First-principles data

Compound; Symmetry; System; Theory; Result
wurtzite ZnO; P63mc; +1.8% shear strain between [0001] and [11-20]; DFT (PBEsol); "elastic strain energy 0.418 meV atom⁻¹; shear stress σs 0.642 GPa"
tetragonal barium titanate; -; (100) biaxial strain, ε = +1%; WC; "elastic strain energy 1.956 meV atom⁻¹; average in-plane stress (σxx + σyy)/2 (tensile > 0) 2.365 GPa"
rhombohedral ZnK4P2; R-3m; under biaxial strain of +1% in the (0001) plane, other dimensions fixed; SevenNet-l3i5 (machine-learned potential); "elastic strain energy 0.914 meV atom⁻¹; average in-plane stress (σxx + σyy)/2 (tensile > 0) 0.413 GPa"
orthorhombic MnCrO4; Cmmm; -1.5% [100] uniaxial strain; PET-OMat-S (machine-learned potential); "elastic strain energy 2.747 meV atom⁻¹; axial stress under uniaxial loading (tensile positive) -6.057 GPa"